When the point defect Vac_Si× in Ru4Ge3Si (space group R3, no. 146) (32-atom cell, chemical potentials of the pure elements) is calculated with DFT (PBE) (remark: doubtful: it includes the strain energy of another functional's geometry), the formation energy is 2.62 eV.
We ran DFT (PBE) on the point defect Vac_Te× in 2H-MoTe2 (space group P6_3/mmc, no. 194) (supercell of 24 atoms, under molybdenum-rich conditions) (remark: doubtful: it includes the strain energy of another functional's geometry) and found that its formation energy is 2.15 eV.